Compound & Symmetry & Case & Theory & Result \\
\hline
PtInSn & I-4m2 & - & PBEsol & theoretical band gap E_g 0.00 eV \\
GeSi3O8 & C2/m & +3% biaxial strain in the (100) plane & PET-MAD-S 1.6 (machine-learned potential) & strain energy 25.14 meV per atom; half-trace of the in-plane stress tensor (compression negative) 16.13 GPa \\